In experiments on Mg0.5Zn0.5O (alloy), the band gap is 4.5 eV (film). At the HSE06+D3(BJ) level, the ordered Mg0.5Zn0.5O (10-10) surface (R-3m) (t_film = 4.3 Å) shows a computed band gap Eg of 2.11 eV. According to DFT-PBEsol, a neutral vacancy on the C sublattice (V_{C}) (site 3 of 3) in TaWTiC3 (Imm2) (cell size N_atoms = 30) has a density of states within about 0.4 eV of the Fermi energy of 0.362 states/eV per atom. According to DFT-PBE, neutral antisite Si on the Nb sublattice (Si_{Nb}) in Pd2MoNbSi2 (Pmn2_1) (cell size N_atoms = 24) has a density of states within about 0.4 eV of the Fermi energy of 0.612 states/eV per atom. According to SevenNet-l3i5+D3(BJ) (machine-learned potential), rhombohedral perovskite AlBiO3 has an E_form of -2.20 eV/atom. Experimentally, SiO2 (phase not stated) has a mean surface energy of 0.307 J/m² (silica). According to DFT-PBEsol, the (010) surface of SiO2 (Pna21) (10.6 Å film) has a surface formation energy of 2.02 J/m^2. At the DFT-PBEsol level, IrRu3O8 (P2/m) shows an E_form of -1.10 eV/atom. At the DFT (r2SCAN) level, Ga on the In site (Ga_{In}) (site 3 of 3) in Al3In3AsSb5 (Pmm2) (1 of 6 replaced) shows a computed widest band gap in the vicinity of the Fermi level of 0.686 eV and a computed HOMO-LUMO energy gap ΔEHL of 0.686 eV. According to PET-MAD-S 1.6 (machine-learned potential), InAuSb2 (R3m) has an average volume per atom of 31.7 Å³ per atom. At the DFT (LDA) level, Sc2InN3 (I4/mmm) shows an a-axis length of 3.175 Å, a cell length c of 13.57 Å, a mass per unit volume of 5.987 g/cm^3, a ⟨dNN⟩ of 2.199 Å and a mean bond length at the In site for 6-fold coordination of 2.274 Å. According to MACE-MPA-0+D3(BJ) (machine-learned potential), Al4YLa3O12 (Im-3m) has an E_form of -3.55 eV/atom. At the MACE-MPA-0 (machine-learned potential) level, a neutral vacancy on the O sublattice (V_{O}) (site 6 of 8) in TiZr2HfO8 (Pm) (24-atom supercell, elemental reference states) shows a ΔEf of 5.17 eV. According to DFT-PBEsol, ZrHfCN (R3m) has an a-axis length of 3.241 Å and a cell length c of 15.89 Å.